Computed values

[GGA-PBEsol] Ni₅GaBi (P4/mmm, no. 123), Ni_Ga (q = 0), 28-site supercell: near-Fermi-level density of states (DOS, window half-width ≈ 0.4 eV) = 1.050 states/eV per atom, spin polarization near the Fermi level = -4.95 %, net magnetic moment of the simulation cell (spin only) = 0.859 Bohr magnetons, max. atomic spin moment ms = 0.260 Bohr magnetons
[GGA-PBEsol] V6MnIn (Pm-3): near-Fermi-level density of states (DOS, window half-width ≈ 0.4 eV) = 0.968 states/eV per atom
[r²SCAN] B2 SmTl, V_Sm (q = 0), 32-site supercell (remark: doubtful: the cell isn't fully relaxed): near-Fermi-level density of states (DOS, window half-width ≈ 0.4 eV) = 2.125 states/eV per atom, spin polarization near the Fermi level = 52.39 %, net magnetic moment of the simulation cell (spin only) = 82.19 Bohr magnetons, max. atomic spin moment ms = 5.784 Bohr magnetons
[r2SCAN+SOC] MgGa₃ (I4/mmm, no. 139): near-Fermi-level density of states (DOS, window half-width ≈ 0.4 eV) = 0.334 states/eV per atom
[r2SCAN+D3(BJ)] TaS₂ (R-3m, no. 166), Rh_Ta, 1 in every 8 substituted: near-Fermi-level density of states (DOS, window half-width ≈ 0.4 eV) = 0.403 states/eV per atom
[HSE06] Pt9Zn2Sn (P4/mmm), Ag substituting for Pt (site 2 of 4), 1 in 18: near-Fermi-level density of states (DOS, window half-width ≈ 0.4 eV) = 0.509 states/eV per atom
[HSE06] NbNi₂ (Fd-3m, no. 227), Ti_Nb, 1 in every 8 substituted: near-Fermi-level density of states (DOS, window half-width ≈ 0.4 eV) = 0.686 states/eV per atom, spin polarization near the Fermi level = -1.15 %
[r2SCAN+SOC] NbIrCu4 (F-43m), neutral Ir vacancy, 24-atom cell: near-Fermi-level density of states (DOS, window half-width ≈ 0.4 eV) = 0.457 states/eV per atom